[RPBE on rescaled rev-vdW-DF2 geometries] substitutional silver impurity on a host site 4.6 Å below the stepped (211) face of iridium (remark: the same calculation in rev-vdW-DF2 missed its lab check on pure metals): substitution energy of Ag for Ir relative to bulk Ag and bulk Ir = 1.64 eV
[RPBE on rescaled rev-vdW-DF2 geometries] Pt in place of one Al atom in the top plane of the Al/Ir-terminated IrAl(110) surface (remark: the same calculation in rev-vdW-DF2 missed its lab check on pure metals): substitution energy of Pt for Al relative to bulk Pt and bulk Al = 2.04 eV, segregation energy relative to the equivalent site 4.4 Å below the surface (negative if this site is favored) = -1.30 eV
[r²SCAN+rVV10 on rescaled rev-vdW-DF2 geometries] Zn in place of one Ir atom 0.6 Å below the Si-terminated IrSi(011) surface, axes b < a < c (remark: the same calculation in rev-vdW-DF2 missed its lab check on pure metals): substitution energy of Zn for Ir relative to bulk Zn and bulk Ir = 0.80 eV
[RPBE on rescaled rev-vdW-DF2 geometries] Br_Co in CoAl(110) (Al/Co-terminated, site depth 2.1 Å), Br moves off-site on relaxation (remark: the same calculation in rev-vdW-DF2 missed its lab check on pure metals; metastable, as a structure with a displaced host atom lies over 1 eV lower): formation energy of substitutional Br on the Co site, with μ_Br from gas-phase HBr − ½ H2 and μ_Co from ferromagnetic bulk Co = 4.64 eV, segregation energy relative to the equivalent site 4.1 Å below the surface (negative if this site is favored) = -1.32 eV